DFT results

trimolybdenum silicide (Fm3̄m) (on the lattice of Fe3Si) was studied in PET-OMat-S (machine-learned potential) (remark: without LO-TO splitting), where its ω_max(Γ) equals 509 cm^-1.